DFT results

Ba2GaSi (P21/m) by r2SCAN → nearest neighbours (Ga–Si) 2.60 Å, nearest neighbours (Ba–Si) 3.44 Å
cubic BaZn3Sn4O12 (barium zinc tin oxide) (Im-3, #204) by r2SCAN shifted to the HSE06 gap → refractive index at long wavelengths 2.01, electronic permittivity 4.03, refractive index at 589 nm 2.06, Abbe number 27, onset of direct absorption at 1 per μm 3.63 eV, calculated onset above band gap 0.67 eV
orthorhombic Mg2HfZn6 intermetallic (Immm, #71) by r2SCAN → resistivity times mean free path along worst axis 17.5 ×10⁻¹⁶ Ω m²
cubic KSrHgSb (potassium strontium mercury antimonide) (F-43m, #216), Mössbauer hyperfine parameters of 121Sb by r2SCAN+rVV10 → isomer shift against InSb (Sb) 0.74 mm/s, quadrupole coupling (Sb) 0.00 mm/s
monoclinic CrPS4 (C2/m, #12) by r2SCAN+rVV10 → field gradient Vzz (Cr) -3.02 ×10²¹ V/m², field gradient's asymmetry (Cr) 0.18, quadrupole coupling size (Cr) 11.0 MHz, highest NQR line (Cr) 5.51 MHz, field gradient Vzz (P) 2.48 ×10²¹ V/m², field gradient's asymmetry (P) 0.98
HoNi5Si3 (Pnma) by r2SCAN → plasma frequency 2.74 eV, rms Fermi velocity 2.94 ×10⁵ m/s, resistivity times mean free path 20.6 ×10⁻¹⁶ Ω m², lowest plasma frequency 1.94 eV, highest plasma frequency 3.72 eV, resistivity times mean free path along best axis 11.7 ×10⁻¹⁶ Ω m²
monoclinic Hf8Co2Pt intermetallic (C2/m, #12) by r2SCAN → formation energy -0.27 eV per atom
tetragonal NbCoNiB2 (niobium cobalt nickel boride) (I-4m2, #119) by r2SCAN → nearest neighbours (B–B) 1.81 Å, nearest neighbours (Co–B) 2.08 Å, nearest neighbours (Ni–B) 2.08 Å, nearest neighbours (Nb–B) 2.52 Å
tetragonal Mg4MoRh5 intermetallic (P4/mmm, #123) by r2SCAN → nearest neighbours (Mg–Rh) 2.63 Å, nearest neighbours (Mo–Rh) 2.69 Å
monoclinic CoSeO3·H2O (P21/c, #14) by r2SCAN+U+rVV10 → bulk modulus 35 GPa
hexagonal Mg6RhBi2 intermetallic (P-62m, #189) by r2SCAN → wavelength (dip in reflectance) 460 nm, reflectance (dip in reflectance) 44 %
monoclinic Y4GaGeTe2 (P2/m, #10) by r2SCAN+rVV10 → permittivity at 633 nm (ε1) 3.9, permittivity at 633 nm (ε2) 8.2
HfZrZn2Al (Amm2) by r2SCAN → formation energy -0.38 eV per atom
tetragonal Sc2CoNi intermetallic (P4/mmm, #123) by r2SCAN → elastic constant (C11) 194 GPa, elastic constant (C12) 73.7 GPa, elastic constant (C13) 63.6 GPa, elastic constant (C33) 191 GPa, elastic constant (C44) 56.5 GPa, elastic constant (C66) 60.4 GPa
tetragonal BaLaBiCuO5 (P4mm, #99) by r2SCAN+U → net magnetic moment 0.00 μB per atom
tetragonal ThMgGe2 (thorium magnesium germanide) (I4/mmm, #139) by r2SCAN → mean Bader basin volume (Th) 23.9 Å³, mean Bader basin volume (Mg) 6.7 Å³, mean Bader basin volume (Ge) 30.2 Å³
rhombohedral Sr2PdZnAl6 intermetallic (R-3, #148) by r2SCAN → plasma frequency 3.33 eV, rms Fermi velocity 6.90 ×10⁵ m/s, resistivity times mean free path 31.9 ×10⁻¹⁶ Ω m², lowest plasma frequency 3.04 eV, highest plasma frequency 3.46 eV, resistivity times mean free path along best axis 29.8 ×10⁻¹⁶ Ω m²
monoclinic Sc6PdP2Se3 (C2/m, #12) by r2SCAN → states at the Fermi level 0.51 per eV per atom
hexagonal Sn2Mo15S19 (tin molybdenum sulfide) (P63/m, #176) by r2SCAN → magnetisation 0.026 T, spin polarisation at Fermi level 8 %
PtCuAg (I4mm) by r2SCAN → volume 14.6 Å³ per atom
orthorhombic Mg3Ru intermetallic (Pmmn, #59) by r2SCAN → formation energy 0.00 eV per atom
Y2AgBi4 (P-4m2) by r2SCAN+rVV10 → volume 28.4 Å³ per atom
Hf3MnCo2 (P4/mmm) by r2SCAN → shear modulus 78.9 GPa, Young's modulus 203 GPa, Poisson ratio 0.29, density 12.5 g/cm³, hydrostatic bulk modulus 158 GPa, universal anisotropy index 0.19
monoclinic Ba2BiV3O11 (barium bismuth vanadium oxide) (P21/c, #14) by r2SCAN → bulk modulus 63 GPa